Simulation summary

- amorphous indium gallium oxide with an atomic In:Ga ratio of 1:5, Ga atom (bonded to 4 O; 3.62 Å from the defect) at an O vacancy holding one H (charge -1; as H on metal; the missing O was bonded to 4 Ga; nearest metals Ga at 1.4 Å, Ga at 1.8 Å, Ga at 2.3 Å, Ga at 2.5 Å and Ga at 3.3 Å): LAK on r2SCAN geometries (remark: such values missed their lab check; a learned potential made the glass; it may ionize in a larger cell; metals trap two of the electrons, and in HSE06 such forms are almost never as stable as charge +1) ⁷¹Ga quadrupolar coupling constant C_Q -21.3 MHz
- Ga2O3 in the amorphous state, Ga atom (bonded to 6 O at 1.90 to 2.26 Å), quenched structure 6, no defects: r²SCAN (remark: such values missed their lab check; a learned potential made the glass) ⁷¹Ga quadrupolar coupling constant C_Q -16.0 MHz, electric-field-gradient (EFG) asymmetry η 0.50
- amorphous indium gallium oxide with an atomic In:Ga ratio of 1:1, Ga atom (bonded to 4 O; 3.05 Å from the defect) at interstitial H (charge -1; as a hydroxyl; nearest metals Ga at 2.4 Å, In at 2.5 Å, In at 2.6 Å, Ga at 3.1 Å and In at 3.2 Å): r²SCAN (remark: such values missed their lab check; a learned potential made the glass; metals trap two of the electrons, and in HSE06 such forms are almost never as stable as charge +1; includes a lasting rearrangement of the glass) ⁷¹Ga quadrupolar coupling constant C_Q 19.4 MHz, electric-field-gradient (EFG) asymmetry η 0.70
- In-Ga-Zn oxide (amorphous, 3:2:1 metal atomic ratio), Ga atom (bonded to 4 O at 1.82 to 1.90 Å), quenched structure 8, no defects: r²SCAN (remark: such values missed their lab check; a learned potential made the glass) ⁷¹Ga quadrupolar coupling constant C_Q 21.3 MHz, electric-field-gradient (EFG) asymmetry η 0.12